First-principles data

TiCa2GeO6 (R3)
functional: HSE
theoretical electronic band gap: 5.04 eV

In4Co8Zr3Y (Pm-3m)
functional: r²SCAN
theoretical electronic band gap: 0.00 eV

InCd2AgSe4 (I-42m)
functional: r²SCAN+rVV10
theoretical electronic band gap: 0.64 eV

TaPaCs2O6 (Fm-3m)
functional: r²SCAN
theoretical electronic band gap: 3.11 eV

Au2Na3K3S4 (R32)
functional: HSE
theoretical electronic band gap: 3.42 eV

BiNaO2 (Cc)
functional: HSE
theoretical electronic band gap: 2.25 eV

LaLiTeF2 (R3m)
functional: HSE
theoretical electronic band gap: 3.62 eV

Au2LiP (I41/amd)
functional: HSE
theoretical electronic band gap: 0.99 eV

defect chalcopyrite mercury gallium telluride (I-4)
functional: HSE
theoretical electronic band gap: 1.47 eV

NaKP3 (Fmmm)
functional: HSE
theoretical electronic band gap: 0.94 eV

Ir13Ce5 (R-3m)
functional: GGA-PBE
theoretical electronic band gap: 0.00 eV

MgCoO(AsO4) (C2/c)
functional: r²SCAN+U
theoretical electronic band gap: 1.68 eV

RhPS (Pca21)
functional: HSE
theoretical electronic band gap: 2.20 eV

SnIn2Sc (I4/mmm), no spin
functional: r²SCAN
theoretical electronic band gap: 0.00 eV

Mg4LaRbAs4 (C2/c)
functional: HSE
theoretical electronic band gap: 1.74 eV

ZnIn2S4 (zinc thioindate) (R3m), start: r²SCAN
functional: GW (G0W0 from r²SCAN)
theoretical electronic band gap: 1.35 eV
observed: ZnIn2S4 (phase not stated): band gap = 2.3 eV